First-principles data

Q: What does HSE06 hybrid DFT give for KRbCu2C4 [P4/mmm] (1 + 1 superlattice)?
A: The theoretical energy band gap is 3.16 eV.

Q: What does r2SCAN meta-GGA give for Zr2PtCo3Si2Ge2 [Pm] (2 + 2 superlattice)?
A: The DOS within ~0.4 eV of EF is 0.479 states/eV per atom.